Simulation summary

FeCo2Ni [P4mm] was studied in PET-OMat-S (machine-learned potential), where its volume equals 11 Å³/atom.
Zn<sub>2</sub>PCl [I-42d] was studied in PBEsol+D3(BJ), where its hole mass (harmonic mean over directions) equals 0.791 m_e.